1. delafossite CuGaO₂, under biaxial strain of -0.5% in the (101̄0) plane: r²SCAN strain energy 0.721 meV/atom, ⟨σ∥⟩ (tension positive) -2.140 GPa
2. SrCdBiF in P4/nmm, -1% uniaxial strain along [110]: r2SCAN+D3(BJ)-ATM strain energy 0.348 meV/atom, uniaxial normal stress (compression negative) -0.462 GPa
3. MgZn3S4 in P-43m, -4.5% biaxial strain in the (001) plane, other dimensions held: PET-MAD-S 1.6 (machine-learned potential) strain energy 42.95 meV/atom, ⟨σ∥⟩ (tension positive) -8.312 GPa
4. B4N3P in Cm, -0.5% biaxial strain in the (001) plane: GGA-PBEsol strain energy 0.834 meV/atom, ⟨σ∥⟩ (tension positive) -3.567 GPa
5. monoclinic Al2 Ga2 S7 Sr2 Te1 in Cm, under uniaxial strain of +2.4% in the [100] direction, other dimensions fixed: r²SCAN strain energy 2.380 meV/atom, uniaxial normal stress (compression negative) 1.233 GPa
6. tetragonal Ce1 Fe1 Ge3 in I4mm, uniaxially strained by +2% along [001]: rSCAN strain energy 2.820 meV/atom, uniaxial normal stress (compression negative) 3.007 GPa
7. rhombohedral Cs1 O2 Tl1 in R3̄m, under biaxial strain of -1.5% in the (0001) plane: SevenNet-0 (machine-learned potential) strain energy 3.637 meV/atom, ⟨σ∥⟩ (tension positive) -2.083 GPa
8. scheelite-type ScVO₄ in I4₁/a, under biaxial strain of +1.5% in the (001) plane: GGA-PBEsol strain energy 4.673 meV/atom, ⟨σ∥⟩ (tension positive) 4.697 GPa
9. cubic ZnSe, uniaxially strained by -3% along [001]: r2SCAN+D3(BJ)-ATM strain energy 3.107 meV/atom, uniaxial normal stress (compression negative) -1.417 GPa
10. trigonal In2 N3 Sc1 in P3m1, under biaxial strain of +1% in the (0001) plane: r²SCAN strain energy 2.439 meV/atom, ⟨σ∥⟩ (tension positive) 2.751 GPa
11. MgRuO4 in Pnc2, -0.8% biaxial strain in the (001) plane: HSE strain energy 0.985 meV/atom, ⟨σ∥⟩ (tension positive) -1.864 GPa
12. tetragonal ordered CdS₀.₇₅Se₀.₂₅ in I4/mmm, uniaxially strained by -2% along [100]: r²SCAN strain energy 2.902 meV/atom, uniaxial normal stress (compression negative) -2.283 GPa